DFT results

With PBEsol ΔSCF on r2SCAN+rVV10 geometries, we obtain for a surface Zn atom (bonded to H and 3 O; 1.1 Å below the adsorbate-free surface's top heavy atom) beside reacted SiH3(NiPr2) (split into C6H16NSi (on O) and H (on Zn)) on hydroxylated (0001) surface of wurtzite ZnO with 5.6 bridging OH groups per nm² (adsorbed at a surface density of 0.92 × 10¹⁴ per cm²) (remark: its lab check passed, but had no case like this; the slab has an unscreened polarization field; the slab's own field lowers the top's lines by roughly 0.2 eV against the substrate's; other products may be lower) a core-level Zn 2p3/2 binding-energy shift (relative to the substrate's own line) of 0.00 eV.